Computed values

K2CuIrH6 [P-3m1] by PBEsol → ε_∞ (isotropic average) 3.919, polarization-averaged long-wavelength refractive index 1.980
AlAsO4 [Cmmm] by LDA → ε_∞ (isotropic average) 3.966, polarization-averaged long-wavelength refractive index 1.992; vs measured: AlAsO4 (trigonal, P3121): refractive index 1.596 (at 589.6 nm)
CsRbK4Br6 [C2/m] by EV93 → ε_∞ (isotropic average) 2.417, polarization-averaged long-wavelength refractive index 1.555
Y2GeMoO8 [I-4] by r2SCAN+D3(BJ) → ε_∞ (isotropic average) 4.374, polarization-averaged long-wavelength refractive index 2.091
BaAl4O7 [Pmn21] by PBEsol → ε_∞ (isotropic average) 2.986, lowest photon energy hν with α ≥ 10 μm⁻¹ 5.730 eV, optical reflectivity at a wavelength of 589 nm 7.831 %, n(589 nm) 1.777, extinction coefficient k at 589 nm 0.000, n(193 nm) 2.271
BaSr5N3H3 [P31m] by PBEsol → ε_∞ (isotropic average) 6.527, polarization-averaged long-wavelength refractive index 2.555
PdTl2F6 [P-3m1] by HLE16 → ε_∞ (isotropic average) 3.035, polarization-averaged long-wavelength refractive index 1.742
V4Co4SiGe3 [P-43m] by PBEsol (remark: doubtful) → ε_∞ (isotropic average) 28.24, polarization-averaged long-wavelength refractive index 5.314
MgHgPbSiP4 [I-4] by PBEsol (remark: doubtful) → ε_∞ (isotropic average) 14.48, polarization-averaged long-wavelength refractive index 3.805
CdHgZn2Te4 [P-4m2] by SOGGA11 → ε_∞ (isotropic average) 7.789, polarization-averaged long-wavelength refractive index 2.791
BeZn3SeS3 [R3m] by PBEsol → ε_∞ (isotropic average) 6.183, polarization-averaged long-wavelength refractive index 2.486, birefringence n_∥ − n_⊥ relative to the optic axis 0.005
Zn6SiGe2O12 [P1] by PBEsol → ε_∞ (isotropic average) 3.489, polarization-averaged long-wavelength refractive index 1.868
zinc-blende CdS by PBEsol (remark: doubtful) → ε_∞ (isotropic average) 6.525, polarization-averaged long-wavelength refractive index 2.554; vs measured: electronic permittivity 5.27 (zincblende), refractive index 2.5 (hawleyite, at 589 nm)
MgCd2Hf3N6 [P31m] by AK13 → ε_∞ (isotropic average) 7.089, polarization-averaged long-wavelength refractive index 2.663, birefringence n_∥ − n_⊥ relative to the optic axis -0.202
BeCdSe2 [I-42d] by HLE16 → ε_∞ (isotropic average) 5.257, polarization-averaged long-wavelength refractive index 2.293, birefringence n_∥ − n_⊥ relative to the optic axis -0.073
Ba6MoWO12 [R-3] by PBEsol → ε_∞ (isotropic average) 4.334, polarization-averaged long-wavelength refractive index 2.082, birefringence n_∥ − n_⊥ relative to the optic axis -0.067
BaGa2O4 [P6322] by PBEsol → ε_∞ (isotropic average) 3.499, polarization-averaged long-wavelength refractive index 1.871, birefringence n_∥ − n_⊥ relative to the optic axis -0.017
CsLiCu2Br4 [I222] by EV93 → ε_∞ (isotropic average) 2.833, polarization-averaged long-wavelength refractive index 1.683
YAgSe2 [P-3m1] by PBEsol (remark: doubtful) → ε_∞ (isotropic average) 11.44, polarization-averaged long-wavelength refractive index 3.382
Ge2SnN4 [R3m] by PBEsol (remark: doubtful) → ε_∞ (isotropic average) 7.652, polarization-averaged long-wavelength refractive index 2.766
Cd3ZnS3Te [R3m] by PBEsol (remark: doubtful) → ε_∞ (isotropic average) 7.452, polarization-averaged long-wavelength refractive index 2.730
Na3LiC2O6 [P-6m2] by PBEsol → ε_∞ (isotropic average) 2.326, polarization-averaged long-wavelength refractive index 1.525, birefringence n_∥ − n_⊥ relative to the optic axis -0.155
Ga2TeSe4 [I4/m] by PBEsol → ε_∞ (isotropic average) 10.95, polarization-averaged long-wavelength refractive index 3.309
InAsO4 [I41/amd] by GAM → ε_∞ (isotropic average) 3.784, polarization-averaged long-wavelength refractive index 1.945
V4Co4Si3Ge [P-43m] by PBEsol (remark: doubtful) → ε_∞ (isotropic average) 28.14, polarization-averaged long-wavelength refractive index 5.305
K4Ag2SbBi [Amm2] by PBEsol → ε_∞ (isotropic average) 8.114, polarization-averaged long-wavelength refractive index 2.848
BeNa2SiSe4 [I-4] by PBEsol → ε_∞ (isotropic average) 5.474, polarization-averaged long-wavelength refractive index 2.340, birefringence n_∥ − n_⊥ relative to the optic axis -0.028
Ca2NF [Fd-3m] by LDA → ε_∞ (isotropic average) 4.480, polarization-averaged long-wavelength refractive index 2.117, birefringence n_∥ − n_⊥ relative to the optic axis 0.000
NaTaO3 [R3c] by PBEsol → ε_∞ (isotropic average) 5.160, polarization-averaged long-wavelength refractive index 2.272, birefringence n_∥ − n_⊥ relative to the optic axis 0.007
Mg5ZnGe3O12 [P1] by r2SCAN → ε_∞ (isotropic average) 2.748, polarization-averaged long-wavelength refractive index 1.658
HfZrTi2O8 [I-4] by PBEsol → ε_∞ (isotropic average) 5.977, polarization-averaged long-wavelength refractive index 2.445, birefringence n_∥ − n_⊥ relative to the optic axis -0.195
MgInSiN3 [Cc] by PBEsol → ε_∞ (isotropic average) 5.323, polarization-averaged long-wavelength refractive index 2.307